formula & space group & method & remark & result \\
\hline
Fe$_{2}$Rh & P$\bar{3}$m1 & r2SCAN & - & largest atomic magnetic moment 3.11 Bohr magnetons; magnetization 2.12 T; abs(P(E$_{F}$)) 51 %; energy of the lowest non-ferromagnetic order relative to the ferromagnetic state 225 meV per magnetic atom \\
Mg3FeInN4 & Pc & r2SCAN & - & largest atomic magnetic moment 3.32 Bohr magnetons; magnetization 0.00 T; energy of the lowest non-ferromagnetic order relative to the ferromagnetic state -550 meV per magnetic atom \\
NaV4S8 & Cm & r2SCAN & - & largest atomic magnetic moment 1.33 Bohr magnetons; magnetization 0.22 T; abs(P(E$_{F}$)) 100 %; energy of the lowest non-ferromagnetic order relative to the ferromagnetic state 15 meV per magnetic atom \\
La$_{4}$NiMn$_{3}$O$_{12}$ & R$\bar{3}$ & r²SCANh & - & largest atomic magnetic moment 3.85 Bohr magnetons; magnetization 0.65 T; energy of the lowest non-ferromagnetic order relative to the ferromagnetic state 13 meV per magnetic atom \\
CdFe$_{2}$Te$_{4}$ & I$\bar{4}$ & r²SCAN+rVV10 & - & largest atomic magnetic moment 3.41 Bohr magnetons; magnetization 0.00 T; energy of the lowest non-ferromagnetic order relative to the ferromagnetic state -384 meV per magnetic atom \\
Cu3FeGaRh3O9 & P3m1 & r²SCAN+U & - & largest atomic magnetic moment 4.02 Bohr magnetons; energy of the lowest non-ferromagnetic order relative to the ferromagnetic state -14 meV per magnetic atom \\
Y$_{2}$RuO$_{7}$ & Cm & r²SCAN+rVV10 & the magnetic order is undecided & largest atomic magnetic moment 1.53 Bohr magnetons; magnetization 0.00 T; abs(P(E$_{F}$)) 0.00 %; energy of the lowest non-ferromagnetic order relative to the ferromagnetic state -17 meV per magnetic atom \\
YZn$_{2}$MoO$_{6}$ & Pc & r2SCAN & - & largest atomic magnetic moment 0.45 Bohr magnetons; magnetization 0.00 T; energy of the lowest non-ferromagnetic order relative to the ferromagnetic state -4 meV per magnetic atom \\